First-principles data

Ni₅SiO₇ (R3m) | r2SCAN+U | maximum local magnetic moment 1.72 μ_B | saturation magnetization 0.10 T | energy by which FM order is favored over the best competing order -71 meV per magnetic atom
ZrO2 (P-3m1) | G0W0 from r2SCAN | computed difference between the direct and fundamental G0W0 band gaps without excitonic effects 0.58 eV
tantalum hemicarbide (P3̄m1), (011̄2) slab | DFT (r2SCAN) | work function 4.16 eV
Ni₃AuN (nickel gold nitride) (Cmcm) | DFT (r2SCAN) | B0 183 GPa
Au₆AlSe₂ (gold aluminum selenide) (C2) | DFT (r2SCAN) | modulus of rigidity 24 GPa | modulus of elasticity 65 GPa
U₆PtSr₅Ba₁₂O₃₆ (P1̄) | hybrid DFT (HSE06) | magnetic moment per atom 0.00 μ_B/atom
Sc₄Co₂GaGe (scandium cobalt gallium germanide) (P4/mmm), (112) slab | DFT (r2SCAN) | surface energy σ 1.48 J m⁻²
ordered Zr₀.₅Ti₂.₅N₂ (C2/m) | DFT (r2SCAN) | E_form -1.59 eV/atom
ZrCl (R-3m) | r2SCAN+rVV10 | modulus of rigidity 17.7 GPa | modulus of elasticity 46.8 GPa
NbMoSe (P4/nmm), (001) surface | rev-vdW-DF2 | work function 4.20 eV
ScHf₂InN (scandium hafnium indium nitride) (P4/mmm), face: (0 0 1) | r2SCAN, with faces that a learned potential relaxed and DFT didn't | formation energy of a 5 nm nanoparticle from MLIP-relaxed slabs (no DFT relaxation) -0.698 eV/atom
Al₁₃Mg₁₃Li₃As₄Se₈S₂₀ (P4̄2m) | hybrid DFT (HSE06) | computed min. direct gap 3.66 eV | computed band-gap energy (incl. SOC) 3.60 eV